Simulation summary

Calculations on orthorhombic barium scandium tantalum oxide Ba2ScTaO6 (#25) (-1% (010) biaxial strain) with GGA-PBEsol (remark: doubtful) yield an electron effective mass m* of 0.42 m_e.
With GGA-PBEsol, we obtain for cubic rubidium aluminum oxide RbAlO2 (#227) an electron effective mass m* of 0.38 m_e.
With SCAN, we obtain for rhombohedral B5P3As2 (#160) (+3% (0001) biaxial strain, out-of-plane dimension fixed) an electron effective mass m* of 0.33 m_e.
Calculations on Ga3AlO6 (Cm) (+4.5% shear strain between [100] and [010]) with WC yield an electron effective mass m* of 0.26 m_e.
With rSCAN, we obtain for hexagonal titanium oxide TiO2 (#180) an electron effective mass m* of 1.22 m_e. As measured, TiO2 (anatase, I41/amd) has an electron mass of 1 m_e (smallest effective mass, slightly oxygen-deficient).
With DFT-LDA, we obtain for trigonal Al4TeSeS2 (#156) (under uniaxial strain of +1% in the [11-20] direction) (remark: doubtful: the gap is so narrow that the bands may be inverted) an electron effective mass m* of 0.62 m_e.
With GGA-PBEsol, we obtain for InAlPAs (R3m) (-1% biaxial strain in the (0001) plane) (remark: doubtful) an electron effective mass m* of 0.08 m_e.
With r2SCAN meta-GGA, we obtain for tetragonal lead zirconium titanium oxide Pb2ZrTiO6 (#123) (remark: doubtful) an electron effective mass m* of 0.82 m_e.
Calculations on LuNbP2I2 (Pm) (+3% biaxial strain in the (100) plane) with PBE+D3(BJ) (remark: doubtful) yield an electron effective mass m* of 1.10 m_e.
With GGA-PBEsol, we obtain for tetragonal ordered CdTe0.5Se0.5 (#115) (-2.4% (110) biaxial strain) an electron effective mass m* of 0.05 m_e.
Calculations on anti-Ruddlesden-Popper Sr4Sb2O with GGA-PBEsol yield an electron effective mass m* of 0.20 m_e.
With GGA-PBEsol, we obtain for Ge3SiO8 (C2) (+2% biaxial strain in the (001) plane) an electron effective mass m* of 0.52 m_e.
Calculations on cubic CsPbBr3 (Pm-3m) (+1.5% biaxial strain in the (001) plane) with AM05 yield an electron effective mass m* of 0.22 m_e.
Calculations on tetragonal magnesium cadmium zinc selenide Mg2CdZnSe4 (#99) with mBJ (remark: doubtful) yield an electron effective mass m* of 0.30 m_e.
Calculations on Mg4Se3Te (P3m1) with PBEsol+D3 yield an electron effective mass m* of 0.18 m_e.
Calculations on CsCu2I3 (Cmcm) with GLLB-SC yield an electron effective mass m* of 0.33 m_e.
Calculations on trigonal ordered In0.25Ga0.75Se (#156) (+2% (0001) biaxial strain, out-of-plane dimension fixed) with r2SCAN+rVV10 yield an electron effective mass m* of 0.12 m_e.
With GGA-PBE, we obtain for a two-dimensional crystal of MoW3S7Te (biaxially strained in plane by -2.4%) (remark: doubtful) an electron effective mass m* of 0.76 m_e.
With LAK, we obtain for tetragonal lithium calcium tantalum oxide Li2CaTa2O7 (#139) an electron effective mass m* of 0.47 m_e.
With r2SCAN meta-GGA, we obtain for monoclinic Au2Rb2I5Cl (#8) (-3% (100) biaxial strain) an electron effective mass m* of 0.14 m_e.
Calculations on CsKH6SnO6 (R3) (+2% biaxial strain in the (0001) plane) with GGA-PBE yield an electron effective mass m* of 0.44 m_e.
With rev-vdW-DF2, we obtain for Mo4SSe7 (Pm) (-0.75% biaxial strain in the (001) plane) (remark: doubtful) an electron effective mass m* of 0.54 m_e.
With DFT-LDA, we obtain for tetragonal indium aluminum antimonide In5AlSb6 (#115) (external pressure of 6 GPa) an electron effective mass m* of 0.03 m_e.
With GGA-PBEsol, we obtain for orthorhombic ordered Ga0.5Al0.5N (#31) (+3% (100) biaxial strain, out-of-plane dimension fixed) an electron effective mass m* of 0.22 m_e.